| Compound | Space group | Functional | Remark | Energy of mixing from Ti2WCo and Ti2WNi in the P4/mmm structure [meV/atom] |
|---|---|---|---|---|
| Ti6W3CoNi2 | Cmmm | LDA | doubtful: it includes the strain energy of another functional's geometry | -4.037 |